PtV2Zr2Se10 (space group P3m1); PBEsol+DMFT; calculated band gap 0.0 eV
Nb2C (space group P-3m1), +2% biaxial strain in the (11-20) plane; HSEsol; calculated band gap 0.0 eV [expt.: unstrained NbC0.5 (alloy, orthorhombic): band gap 0 eV (a metal, no gap)]